Calculations on CuAl2-type Fe₂B with HSE06+D3 yield an E_form of -0.20 eV atom⁻¹. Experiment gives it a formation enthalpy of -17 kcal/mol (298 K).